Simulation summary

## monoclinic InRb2CsBr3Cl [Pm, No. 6], (001)-plane biaxial strain: +0.8%
PBEsol results
elastic strain energy: 0.239 meV per atom
direction-averaged in-plane stress σip (positive for tension): 0.122 GPa

## cinnabar-type CdTe [P3121], -0.5% uniaxial strain along [1-100]
LDA results
elastic strain energy: -4.947 meV per atom
uniaxial normal stress (compression negative): -0.182 GPa

## C40 CrSi2 [P6222, No. 180], (0001)-plane biaxial strain: -3%
BLYP results
elastic strain energy: 24.88 meV per atom
direction-averaged in-plane stress σip (positive for tension): -11.39 GPa

## tetragonal InBN2 [P-4m2, No. 115], under uniaxial strain of +3% in the [001] direction, other dimensions fixed
mBEEF results
elastic strain energy: 11.00 meV per atom
uniaxial normal stress (compression negative): 12.37 GPa

## orthorhombic GaMg2PN4 [Pmn21, No. 31], (001)-plane biaxial strain: +0.8%
PBEsol results
elastic strain energy: 1.491 meV per atom
direction-averaged in-plane stress σip (positive for tension): 2.674 GPa

## tetragonal Pd3Co [P4/mmm, No. 123], (001)-plane biaxial strain: +2%
SOGGA results
remark: doubtful
elastic strain energy: 6.387 meV per atom

## rhombohedral Ga2Mg3O6 [R3m, No. 160], under biaxial strain of -2.4% in the (0001) plane, other dimensions fixed
PBEsol results
elastic strain energy: 15.72 meV per atom
direction-averaged in-plane stress σip (positive for tension): -9.999 GPa

## tetragonal Au4Pt [I4/m, No. 87], under biaxial strain of +1.5% in the (100) plane, other dimensions fixed
EAM (force field) results
elastic strain energy: 9.068 meV per atom
direction-averaged in-plane stress σip (positive for tension): 5.036 GPa

## orthorhombic In4PAsSb2 [Pmm2, No. 25], under biaxial strain of +1% in the (001) plane, other dimensions fixed
optPBE-vdW results
elastic strain energy: 1.863 meV per atom
direction-averaged in-plane stress σip (positive for tension): 0.905 GPa

## AlB4N5 [I-4], +4.5% biaxial strain in the (001) plane
rSCAN results
elastic strain energy: 53.12 meV per atom
direction-averaged in-plane stress σip (positive for tension): 26.87 GPa

## Ti4Ni4In2BiSb [I-4], -1.5% biaxial strain in the (001) plane
PBEsol results
elastic strain energy: 6.279 meV per atom
direction-averaged in-plane stress σip (positive for tension): -3.990 GPa

## monoclinic NbTaIn2O8 [P2, No. 3], (010)-plane biaxial strain: +1.5%
PBEsol results
elastic strain energy: 4.664 meV per atom
direction-averaged in-plane stress σip (positive for tension): 4.121 GPa

## orthorhombic AlGa3PAs3 [Pmm2, No. 25], (001)-plane biaxial strain: +1.5%
SevenNet-0 (machine-learned potential) results
elastic strain energy: 2.997 meV per atom
direction-averaged in-plane stress σip (positive for tension): 1.383 GPa

## 3R-MoSe2 [R3m, No. 160], under uniaxial strain of +1.5% in the [11-20] direction, other dimensions fixed
PET-OMAD-S+D3(BJ) (machine-learned potential) results
elastic strain energy: 2.406 meV per atom
uniaxial normal stress (compression negative): 2.764 GPa

## wurtzite CdS, under biaxial strain of +4.5% in the (0001) plane, other dimensions fixed
LDA results
elastic strain energy: 40.24 meV per atom
direction-averaged in-plane stress σip (positive for tension): 5.655 GPa

## trigonal Al2InN3 [P-3m1, No. 164], +1% strain applied along the [1-100] axis
PET-OMat-S (machine-learned potential) results
elastic strain energy: 1.012 meV per atom
uniaxial normal stress (compression negative): 3.284 GPa

## orthorhombic Al4Ni2TaTi [Pmm2, No. 25], -3% strain applied along the [001] axis
PET-OMat-S (machine-learned potential) results
elastic strain energy: 6.064 meV per atom
uniaxial normal stress (compression negative): -4.337 GPa

## rhombohedral ZnGaInO4 [R3m, No. 160], -1.5% strain applied along the [11-20] axis
optB88-vdW results
elastic strain energy: 1.305 meV per atom
uniaxial normal stress (compression negative): -2.311 GPa

## rhombohedral HfMgN2 [R-3m, No. 166], -0.5% strain applied along the [0001] axis
rVV10 results
elastic strain energy: 0.386 meV per atom
uniaxial normal stress (compression negative): -1.700 GPa

## hexagonal Al2BaO4 [P6322, No. 182], +0.75% strain applied along the [1-100] axis
PET-MAD-S 1.6+D3(BJ) (machine-learned potential) results
elastic strain energy: 0.287 meV per atom
uniaxial normal stress (compression negative): 0.835 GPa

## rhombohedral AlGaN2 [R3m, No. 160], (0001)-plane biaxial strain: +2.4%
CHGNet 0.3.0 (machine-learned potential) results
elastic strain energy: 12.45 meV per atom
direction-averaged in-plane stress σip (positive for tension): 7.420 GPa

## tetragonal AuTi3 [P4/mmm, No. 123], (001)-plane biaxial strain: +2%
EAM (force field) results
remark: doubtful: it relaxed to a cell whose proportions differ from the given one's by over 8%
elastic strain energy: 2.577 meV per atom
direction-averaged in-plane stress σip (positive for tension): 1.075 GPa

## Mg2CdZnSe4 [Cm], -0.8% biaxial strain in the (001) plane
MACE-MPA-0 (machine-learned potential) results
elastic strain energy: 0.728 meV per atom
direction-averaged in-plane stress σip (positive for tension): -0.542 GPa

## orthorhombic ZnCo2ZrHf [Imm2, No. 44], +0.75% strain applied along the [010] axis
MACE-MPA-0 (machine-learned potential) results
elastic strain energy: 0.412 meV per atom
uniaxial normal stress (compression negative): 1.110 GPa